Computed values

Si5C (Imm2), (100) surface, 5.3 Å film; PBEsol; E_vac − EF 5.13 eV
Ru2ZnGe (P4/mmm), (110) surface, 4.2 Å film; r2SCAN; E_vac − EF 4.72 eV
(0 1 0) TaTiSi₄ surface (Amm2, No. 38), 7.1 Å thick; PBE; E_vac − EF 4.66 eV
Y₂C, (11-20)-oriented film, ca. 7 Å thick, outermost yttrium exchanged for lutetium; r2SCAN+rVV10; E_vac − EF 3.03 eV